{"compound": "orthorhombic AuRbTe", "space_group": "Pmma", "method": "r²SCANh", "ΔEf [eV atom⁻¹]": -0.8}
{"compound": "orthorhombic AlNbHf₂(221)", "space_group": "Cmcm", "method": "DFT (r2SCAN)", "surface energy per unit area [J/m^2]": 2.0}
{"compound": "Mg5Te4S", "space_group": "I-4m2", "system": "(100) surface", "method": "RPBE", "ΔE_H (RPBE) [eV]": 1.72}
{"compound": "orthorhombic Zn₅Ca₂Si", "space_group": "Amm2", "method": "DFT (r2SCAN)", "crystallographic density Dx [g/cc]": 4.89, "decomposition energy ΔEd (compound minus competing phases) [meV per atom]": 64, "energy of cohesion [eV atom⁻¹]": 2.33, "Fermi-level density of states [per eV per atom]": 0.30}
{"compound": "hexagonal Zr₂SiN", "space_group": "P6₃/mmc", "method": "r²SCANh", "calculated energy gap [eV]": 0.0}
{"compound": "orthorhombic Cu₂BaTe₂", "space_group": "Pnma", "method": "r²SCANh", "calculated direct band gap [eV]": 1.34, "calculated Eg^SOC [eV]": 1.19, "crystallographic density Dx [g/cc]": 6.65, "decomposition energy ΔEd (compound minus competing phases) [meV per atom]": 3}
{"compound": "orthorhombic LaO₃", "space_group": "Cmcm", "method": "DFT (r2SCAN)", "remark": "the magnetic order is undecided", "maximum atomic magnetic moment μ_max [μ_B]": 0.33, "net magnetization [T]": 0.00, "energetic preference for ferromagnetism over the lowest-lying alternative ordering [meV per magnetic atom]": -1}
{"compound": "monoclinic B₄C", "space_group": "Cm", "system": "O interstitial", "method": "the study of a defect (r²SCAN, against HSE06's band edges)", "defect formation energy at mid-gap under the most favorable growth conditions [eV]": 2.54, "midgap interstitial formation energy E_form relative to the elemental phase [eV]": -1.78}